{"compound": "SrHgGeSe4", "space_group": "Ama2", "method": "r2SCAN+rVV10", "energy spacing of the two uppermost valence bands [eV]": 0.12}
{"compound": "ZnMoO4", "space_group": "P2/c", "method": "r²SCAN", "energy spacing of the two uppermost valence bands [eV]": 0.07}
{"compound": "potassium yttrium carbonate", "space_group": "C2/c, No. 15", "method": "r²SCAN", "energy spacing of the two uppermost valence bands [eV]": 0.39}
{"compound": "HgInSBr", "space_group": "P3m1, No. 156", "method": "r2SCAN+rVV10", "energy spacing of the two uppermost valence bands [eV]": 0.63}
{"compound": "cesium nonachlorodibismuthate", "space_group": "P-3m1, No. 164", "method": "r2SCAN+rVV10", "energy spacing of the two uppermost valence bands [eV]": 0.98}
{"compound": "C38H32Cl4Si2", "space_group": "P-1, No. 2", "method": "r2SCAN+rVV10", "energy spacing of the two uppermost valence bands [eV]": 0.11}
{"compound": "LiRaAs", "space_group": "P6_3/mmc, No. 194", "method": "r2SCAN+rVV10", "energy spacing of the two uppermost valence bands [eV]": 0.00}
{"compound": "K2ZnPd2O6", "space_group": "C2/m, No. 12", "method": "r²SCAN", "energy spacing of the two uppermost valence bands [eV]": 0.00}
{"compound": "C15H14O2", "space_group": "P-1, No. 2", "method": "r2SCAN+rVV10", "energy spacing of the two uppermost valence bands [eV]": 0.23}
{"compound": "β-MgC2O4·2H2O", "space_group": "Fddd, No. 70", "method": "r2SCAN+rVV10", "energy spacing of the two uppermost valence bands [eV]": 0.00}
{"compound": "YZr3F15", "space_group": "P-1", "method": "r²SCAN", "energy spacing of the two uppermost valence bands [eV]": 0.01}
{"compound": "thallium gallium diselenide", "space_group": "I4/mcm, No. 140", "method": "r2SCAN+rVV10", "energy spacing of the two uppermost valence bands [eV]": 0.72}
{"compound": "C5H10Cl2O2", "space_group": "Cc", "method": "r2SCAN+rVV10", "energy spacing of the two uppermost valence bands [eV]": 0.00}
{"compound": "KSb", "space_group": "P2_1/c, No. 14", "method": "r2SCAN+rVV10", "energy spacing of the two uppermost valence bands [eV]": 0.00}
{"compound": "CoTiTaO6", "space_group": "P42nm", "method": "r2SCAN+U", "energy spacing of the two uppermost valence bands [eV]": 0.00}
{"compound": "Cs2LaBiSe4", "space_group": "P2/m, No. 10", "method": "r2SCAN+rVV10", "energy spacing of the two uppermost valence bands [eV]": 0.39}
{"compound": "C13H10O3S4", "space_group": "P-1, No. 2", "method": "r2SCAN+rVV10", "energy spacing of the two uppermost valence bands [eV]": 0.31}
{"compound": "KLaO2", "space_group": "P6_3/mmc, No. 194", "method": "r²SCAN", "energy spacing of the two uppermost valence bands [eV]": 0.00}
{"compound": "C17H15BrO3S", "space_group": "P-1, No. 2", "method": "r2SCAN+rVV10", "energy spacing of the two uppermost valence bands [eV]": 0.11}
{"compound": "CaCd2O3", "space_group": "P-3m1, No. 164", "method": "r²SCAN", "energy spacing of the two uppermost valence bands [eV]": 0.00}
{"compound": "BaGa2Te2S2", "space_group": "Cccm, No. 66", "method": "r2SCAN+rVV10", "energy spacing of the two uppermost valence bands [eV]": 0.39}
{"compound": "La5O4F7", "space_group": "C2", "method": "r²SCAN", "energy spacing of the two uppermost valence bands [eV]": 0.02}
{"compound": "CdSnAsP", "space_group": "I2_12_12_1, No. 24", "method": "r2SCAN+rVV10", "energy spacing of the two uppermost valence bands [eV]": 0.00}
{"compound": "Al3AsSe3", "space_group": "Cm, No. 8", "method": "r2SCAN+rVV10", "energy spacing of the two uppermost valence bands [eV]": 0.93}